DFT results

Crystal; Space group; Case; Method; Remark; Result
the reaction Cu(dmap)2* → Cu(CH3N(CH2)CH2CH(CH3)O)(dmap)* + H* on Al/Cu-terminated θ-CuAl2(101); -; dmap: 1-dimethylamino-2-propoxide; harmonic transition-state theory on r2SCAN+rVV10//rev-vdW-DF2; "the same calculation in rev-vdW-DF2 missed its lab check on barriers; it probably has a faster way to split"; common logarithm of the reaction probability per molecule striking the surface from the gas at 300 °C 0.0
low-cristobalite SiO₂(101) (single-silanol coverage: 4.9 nm⁻²); -; "band of the antisymmetric Si-O stretch of O bonded to two Si (one mode per cell) at the reacting site after the step O-SiMe3* + Si2Cl6 → O-Si(SiCl3)Cl2* + SiMe3Cl (earlier: SiMe3(NMe2) binds at O-H and loses NMe2 as HNMe2; SiCl3 = trichlorosilyl), 1.6 nm² supercell"; GGA-PBEsol; "not checked against measurements; the product may have lower forms; rough, from few k-points"; in-plane IR intensity per cell (x + y) 10 km/mol
B- and P-doped silica glass with B:P:Si = 3:2:14 (simulated as Si₂₈B₆P₄O₇₅); -; reaction Si-O + CH3OH → Si-OCH3 + H-O of one molecule with one Si-O bond, for one representative 1.62 Å Si–O bond, attacked Si coordinated by 4 O, leaving O by 2 Si, Si–O–Si angle 143°; r2SCAN on r2SCAN+rVV10 geometries; "not checked against measurements; the glass is a bond-switching model"; energy of the unreacted molecule adjacent to the bond vs. the isolated molecule and guest-free glass 0.43 eV
Mo; Im3̄m, no. 229; bismuth as a solute on the (110) face, (5 4 1̄) vicinal without reconstruction, 11.5 Å wide terraces separated by steps running along [11̄1], Bi–Bi spacing 8.1 Å parallel to the steps, with respect to Bi replacing an outermost-layer Mo atom midway between steps; GGA-PBEsol; "not checked against measurements; the guest largely left this site as it relaxed"; substitutional site energy at a surface-layer Mo position at the step bottom 1.40 eV
adsorbed (CH₃)₃CNH₂ on Rh(111) bearing 1.3 preadsorbed 1,1,1,5,5,5-hexafluoroacetylacetonate (hfac) groups per nm²; -; 1.57 nm² cell, hfac: hexafluoroacetylacetonate; rev-vdW-DF2; "this method missed its lab check on clean surfaces; the clean surface's cell may differ in width"; change in adsorption energy relative to the clean surface (positive = weaker binding) -0.42 eV
α-Al2O3; R-3c; Ga on Al's site next to La on Al's site, charge +1, spin 1/2, about C1 symmetry, nucleus: O with 3 Al at 1.87 to 2.00 Å and 1 O at 2.13 Å, with the most spin; HSE; -; "¹⁷O A-tensor eigenvalue of smallest magnitude 40.1 MHz; ¹⁷O A-tensor eigenvalue of intermediate magnitude 40.3 MHz; principal component of A(¹⁷O) with the largest absolute value -245 MHz; A_iso^core(¹⁷O) 80.3 MHz"
Zr; P6₃/mmc, no. 194; vacancy-mediated Os diffusion, substituting for Zr, as a complex with a vacant Zr site; optB86b-vdW on r2SCAN geometries; not checked against measurements; "barrier to migration parallel to the (001) plane 1.16 eV; upper bound on the migration barrier for three-dimensional diffusion 1.30 eV; energy of the highest solute–vacancy exchange transition state above the lowest-energy solute–vacancy pair 1.16 eV; vacancy–solute binding energy, positive for attraction 0.39 eV"
Nb; Im-3m; interstitial B at the 1/2⟨111⟩ screw dislocation, Burgers vector 1/2⟨111⟩, line along ⟨111⟩, one defect per 8.5 Å of line; r2SCAN on PBEsol geometries; this method missed its lab check in other metals; dislocation binding energy Eb (Eb > 0 means attraction) 0.49 eV